PBEsol+D3 gives As₂BeMgP₂PbSn in #1 (remark: doubtful: it includes the strain energy of another functional's geometry) a mixing enthalpy with respect to P1 MgBeSn₂P₂As₂ and P1 MgBePb₂P₂As₂ of -5.529 meV atom⁻¹.